Calculated properties

LuAP (R3m), -1% biaxial strain in the (0001) plane
functional: r²SCAN
computed band gap: 4.31 eV

Ir2PtNiSi4 (Pm)
functional: PW91
density of states within about 0.2 eV of the Fermi level: 0.192 states/eV per atom